DFT results

According to RPBE on rescaled r2SCAN geometries, P migration by the interstitial mechanism in OsAl (Pm-3m) (remark: not checked against measurements) has a migration barrier for 3D diffusion without ZPE correction of 0.52 eV and a 3D diffusion barrier with r2SCAN zero-point correction of 0.49 eV.
According to r2SCAN, chlorine on the carbon sublattice at the C core of a vacancy-type Frank partial in silicon carbide (SiC) (P6_3mc) (4H polytype, b = 1/4[0001], u = ⟨11-20⟩, stacking-fault plane (0001), lowest-energy core model found, linear defect density 1 per 12.3 Å) (remark: this method missed its lab check in Si) has a defect–dislocation binding energy at midgap EF, q = 0 at the core and q = +3 in the bulk, positive for attraction of 3.71 eV, a defect–dislocation interaction energy at defect charge q = +1, with attraction counted as positive of 3.71 eV and a defect–dislocation interaction energy at defect charge q = 0, with attraction counted as positive of 5.02 eV.
At the PBEsol ΔSCF on r2SCAN+rVV10 geometries level, a C atom (in C9H17N2Zr; bonded to H, 2 C and Zr; one of 5 alike) of the adsorbed product of the step O-H* + ZrCp(NMe2)3 → O-Zr(C5H5)(NMe2)2* + HNMe2 on In2O3(111) (bixbyite, hydroxylated, bridging OH: 3.4 nm⁻²) (coverage 0.56 × 10¹⁴ cm⁻²) (remark: its lab check passed, but had no case like this; the product may have lower forms) shows a C 1s binding energy (referenced to the vacuum level of the adsorbate-free surface, calibrated to one measured line) of 289.53 eV.
According to ωB97M-V/SMD//B3LYP-D4, the aqueous cleavage of the Zr-O bond of Zr(OH)2F-OZr(OH)3 (a cluster model of ZrO2) by H3PO4 (3 further explicit waters, etchant at 1 mol/L, a path on which the metal first binds the new group) (remark: this method missed its lab check; includes the metal's uptake of water; the metal may hold too few waters; forms with a further bridge, which can be much lower, were left out) has a relative Gibbs energy of the pre-reactive complex (25 °C, separated reactants as zero) of -91.6 kJ mol⁻¹, a free energy of the Zr–O bond-forming transition state TS1 relative to the isolated reactants at 25 °C of -91.4 kJ mol⁻¹, a G_rel of the 1st intermediate (intact bond, new metal-bound group other than H2O, T = 25 °C, referenced to separated reactants) of -133.0 kJ mol⁻¹, a ΔG(separated reactants → TS2) at 25 °C (H transfer) of -114.6 kJ mol⁻¹, a ΔG(IM2) relative to isolated reactants (bond unbroken, new metal-bound group other than H₂O, T = 25 °C) of -124.9 kJ mol⁻¹ and a Gibbs free energy of TS3 (Zr-O bond cleavage) relative to the separated reactants at 25 °C of -89.7 kJ mol⁻¹.
According to optB86b-vdW on r2SCAN geometries, Ge on the C site in molybdenum monocarbide (MoC) (P-6m2) (remark: not checked against measurements) has a solution energy of Ge relative to bulk Ge and diamond of 3.81 eV.
According to harmonic transition-state theory on rev-vdW-DF2, the reaction Cu(hfac)(cod)* → Cu(cod)* + hfac* on Al-terminated θ-CuAl2(001) precovered with 3.8 C2H5 per nm² (1.83 nm² cell, cod: 1,5-cyclooctadiene, hfac: hexafluoroacetylacetonate) (remark: this method missed its lab check on clean surfaces' barriers; the layer rearranges into a higher form than its reference, and a lower one may exist; may be too fast, as any rise to the separated fragments isn't counted) has a decadic logarithm of the reactive sticking coefficient at 300 °C in the absence of blocking by the layer of 0.0.
At the r2SCAN+rVV10 on r2SCAN geometries level, (110) cleavage of cobalt aluminide (CoAl) (Pm-3m) (interlayer spacing 1.99 Å at the cut, mixed Co/Al termination on both faces) (remark: not checked against measurements) shows a relaxed work of separation W_sep in the 1×1 surface cell (both surfaces combined) of 5.38 J/m^2.
At the HSE06 on r2SCAN geometries level, interstitial Co at the perfect screw dislocation in Si (Fd-3m) (Burgers vector 1/2⟨110⟩, line along ⟨110⟩, core structure: glide set, reconstructed with a double period, one defect per 15.4 Å of line) (remark: the same calculation in r2SCAN missed its lab check; for the charge and state that HSE06 prefers; the clean core has a lower form, which was corrected for) shows a defect–dislocation interaction energy, attraction counted as positive, Fermi energy 0.22 eV above the valence band edge of 0.07 eV and a defect–dislocation interaction energy, attraction counted as positive, Fermi energy 0.95 eV above the valence band edge of 0.39 eV.
At the r2SCAN level, Ta on the Hf site next to Ca on the Hf site in monoclinic hafnium oxide (P2_1/c) (lowest-energy configuration for each charge state) (remark: not checked against measurements) shows a ΔV_rel (q = -1, EF = EV) of 4.4 Å3, a relaxation volume at charge -1, Fermi level at the bottom of the conduction band of 3.6 Å3, a dΔE_f/dε for (001) in-plane biaxial strain (positive in tension), q = -1, εF = 0 at the VBM of -111 meV/% and a formation energy change per unit tensile strain under [100] uniaxial stress, q = -1, EF at the valence band maximum of -71 meV/%.
At the ωB97X-D3(BJ) level, the gas-phase abstraction Rh(MeCp)(chd) + CH3 → Rh(cyclo[CH2CHCHCHCHCH])(MeCp) + CH4 (chd: 1,3-cyclohexadiene) shows a doublet TS entropy relative to isolated reactants (T = 298 K, p = 1 bar) of -132.8 J/(mol K) and a ZPE correction to the doublet barrier height measured from the isolated reactants of -3.7 kJ mol⁻¹.
At the rev-vdW-DF2//r2SCAN+rVV10 level, α-quartz SiO2(10-10) with 7.6 vicinal silanols per nm², after adsorbing 1.5 HCl per nm² (1.31 nm² cell) shows a modification-induced vacuum level shift, measured against the potential deep inside the slab of 0.04 eV.
According to PBEsol on HSE06 geometries, vanadium (V, which isn't a vacancy) on Zr's site in monoclinic ZrO2 (P21/c) (charge +2, spin 1/2, about C1 symmetry, nucleus: V with 6 O at 1.71 to 2.35 Å, part of the defect, 2.86 Å from the atom with the most spin) (remark: transition-metal guests' couplings missed their lab check; a lower, rearranged state exists) has a Fermi contact contribution to the ⁵¹V hyperfine coupling of -0.85 MHz and an axial anisotropy (A∥ − A_iso)/2 of the ⁵¹V hyperfine tensor of 1.29 MHz.